Q: What does DFT-HSE06 give for Y on Hf's site next to interstitial H in HfO2 (space group Pca21) (charge +1, spin 1/2, about C1 symmetry, nucleus: Hf with 7 O at 2.09 to 2.25 Å, 2.1 Å from the atom with the most spin) (remark: the electron may be partly the host's own; the isotropic part lacks core polarization)?
A: The isotropic hyperfine coupling constant of ¹⁷⁷Hf is -18.4 MHz and the dipolar ¹⁷⁷Hf hyperfine coupling constant T (A∥ = a_iso + 2T) is -0.63 MHz.

Q: What does DFT-HSE06 give for the Sr_Hf-V_O associate in HZO (HfZrO4) (space group Pc) (polar orthorhombic phase, Hf and Zr in alternate (001) planes, charge +1, spin 1/2, on the O site with 2 Hf and 1 Zr at a mean 2.11 Å, about C1 symmetry, nucleus: Hf with 8 O at 2.05 to 2.83 Å, 2.83 Å from the atom with the most spin) (remark: this charge is never the stable one; the isotropic part lacks core polarization)?
A: The isotropic hyperfine coupling constant of ¹⁷⁷Hf is -9.09 MHz and the dipolar ¹⁷⁷Hf hyperfine coupling constant T (A∥ = a_iso + 2T) is -0.41 MHz.